According to r2SCAN+rVV10, tetragonal CuInSe2 (101) on a chalcopyrite MgGeAs2 (101) substrate, lattice match 2 has an interface separation work (W_sep) of 0.90 J m⁻², a minimum distance across the interface of 2.30 Å and a dipole at the interface of 0.31 eV.
At the r2SCAN+rVV10 level, tetragonal TiSb2 (112) on an orthorhombic perovskite GdGaO3 (110) substrate (remark: this method failed a lab check: work of separation) shows an interface separation energy of 1.38 J m⁻².
At the r2SCAN+rVV10 level, tetragonal CdZnTe2 (100) [zincblende (110)] on a cubic Cu3NbSe4 (110) substrate shows an interface separation energy of 0.51 J m⁻², a minimum interfacial distance of 2.45 Å and an interfacial dipole energy of -0.51 eV.
At the r2SCAN+rVV10 level, cubic V3Si (111) on a hexagonal WSe2 (0001) substrate (remark: this method failed a lab check: work of separation) shows an interface separation energy of 1.16 J m⁻².